First-principles data

The 4f core orbital of iridium in A15 IrCr3 (reference: iridium, in space group 225) was studied in r²SCAN, where its binding energy from the Fermi level equals 60.16 eV, its binding energy shift equals -0.64 eV, its initial state part of the shift equals -0.79 eV and its screening part of the shift equals 0.15 eV.
Within HSE06, Ga2BaGeO6 in No. 15 is found to have an electronic permittivity of 3.02, a refractive index of 1.74, a birefringence of 0.100, a reflectance below the gap of 0.073 and an electronic polarisability of 14.6 Å³ per formula unit.